compound & case & theory & remark & 69Ga isotropic hyperfine interaction at the main spin-bearing atom, charge state 0 [MHz] \\
\hline
V_N near the interface of coherently strained Al$_{0.5}$Ga$_{0.5}$N on GaN(0001) & distance 1.5 Å into the Al$_{0.5}$Ga$_{0.5}$N from interface 2, N-face GaN(000-1) against Al$_{0.5}$Ga$_{0.5}$N, site coordinated by 2 Al + 2 Ga & hybrid DFT (HSE06) & one site in one model; this method missed its lab check & 1792.3 \\